Calculated properties

NaHTe (P4/nmm, tetragonal) / HSE06+D3 / absorption edge at α = 10 μm⁻¹ 4.454 eV / R(589 nm) 11.15 % / optical constant n at 589 nm 2.003 / extinction coefficient κ (λ = 589 nm) 0.000 / optical constant n at 193 nm 2.460 / extinction coefficient κ (λ = 193 nm) 2.239
Sr2OTe (P4/nmm, tetragonal), P = 6 GPa / MS2 / absorption edge at α = 10 μm⁻¹ 3.252 eV / R(589 nm) 18.34 % / optical constant n at 589 nm 2.498 / extinction coefficient κ (λ = 589 nm) 0.004 / optical constant n at 193 nm 2.075 / extinction coefficient κ (λ = 193 nm) 1.759
carbon tetrabromide (CBr4) (I-42m, tetragonal) / GW (G0W0 from HSE06) / absorption edge at α = 10 μm⁻¹ 6.947 eV / R(589 nm) 7.064 % / optical constant n at 589 nm 1.724 / extinction coefficient κ (λ = 589 nm) 0.000 / optical constant n at 193 nm 2.021 / extinction coefficient κ (λ = 193 nm) 0.001; vs observed: CBr4 (monoclinic, C2/c): refractive index = 1.726 (at 589 nm, greatest principal value)
As2SSe2 (C2/m, monoclinic), P = 2 GPa / MN12-SX (remark: doubtful) / absorption edge at α = 10 μm⁻¹ 1.656 eV / extinction coefficient κ (λ = 589 nm) 1.260
coesite (silica) (C2/c, monoclinic) / evGW0@r2SCAN / absorption edge at α = 10 μm⁻¹ 10.85 eV / R(589 nm) 4.028 % / optical constant n at 589 nm 1.502 / extinction coefficient κ (λ = 589 nm) 0.000 / optical constant n at 193 nm 1.570 / extinction coefficient κ (λ = 193 nm) 0.000; vs observed: refractive index = 1.6 (coesite, at 589 nm)
CdSc2SnO6 (R3), +1% uniaxial strain along [0001], other dimensions held / PBEsol / absorption edge at α = 10 μm⁻¹ 3.809 eV / R(589 nm) 15.66 % / optical constant n at 589 nm 2.310 / extinction coefficient κ (λ = 589 nm) 0.000 / optical constant n at 193 nm 1.964 / extinction coefficient κ (λ = 193 nm) 1.365
BiZnMgSbN4 (Pc, monoclinic), (001)-plane biaxial strain: -1% / PBEsol / absorption edge at α = 10 μm⁻¹ 1.619 eV / R(589 nm) 33.16 % / optical constant n at 589 nm 2.980 / extinction coefficient κ (λ = 589 nm) 1.411 / optical constant n at 193 nm 2.103 / extinction coefficient κ (λ = 193 nm) 1.655
ZrTiO4 (C2/m, monoclinic), [001] axis strained uniaxially by -1.5% / PBEsol / absorption edge at α = 10 μm⁻¹ 3.445 eV / R(589 nm) 18.03 % / optical constant n at 589 nm 2.476 / extinction coefficient κ (λ = 589 nm) 0.000 / optical constant n at 193 nm 2.055 / extinction coefficient κ (λ = 193 nm) 1.124; vs observed: ZrTiO4 (Pbcn): refractive index = 2.2 (film, at 500 nm)
LiNbO3-type zinc metagermanate (R3c, rhombohedral) / PBE0 / absorption edge at α = 10 μm⁻¹ 5.561 eV / R(589 nm) 9.844 % / optical constant n at 589 nm 1.914 / extinction coefficient κ (λ = 589 nm) 0.000 / optical constant n at 193 nm 2.166 / extinction coefficient κ (λ = 193 nm) 0.264
tetragonal tungsten trioxide (P4/ncc, tetragonal), [001] axis strained uniaxially by +1.5% / HSE06 / absorption edge at α = 10 μm⁻¹ 3.022 eV / optical constant n at 589 nm 2.655 / extinction coefficient κ (λ = 589 nm) 0.000 / optical constant n at 193 nm 1.773 / extinction coefficient κ (λ = 193 nm) 1.940; vs observed: unstrained WO3 (P21/c): refractive index = 2.5 (single crystal, 298 K, mean of principal indices, modified Chaulnes method)
Zn5HgS6 (P1), on the lattice of Zn5HgSe6 / r2SCAN / absorption edge at α = 10 μm⁻¹ 3.166 eV / R(589 nm) 21.55 % / optical constant n at 589 nm 2.710 / extinction coefficient κ (λ = 589 nm) 0.228 / optical constant n at 193 nm 2.598 / extinction coefficient κ (λ = 193 nm) 2.067
AlCoNbLi (F-43m, cubic) / HSE06 / absorption edge at α = 10 μm⁻¹ 1.769 eV / R(589 nm) 55.62 % / optical constant n at 589 nm 6.440 / extinction coefficient κ (λ = 589 nm) 1.642 / optical constant n at 193 nm 1.690 / extinction coefficient κ (λ = 193 nm) 2.081